Simulation summary

Ag-Au-Al compound Ag5Au5Al2 (space group C2/m) / r2SCAN meta-GGA / reflectance (450 nm) 66 % / reflectance (550 nm) 72 % / reflectance (633 nm) 80 % / reflectance (650 nm) 81 %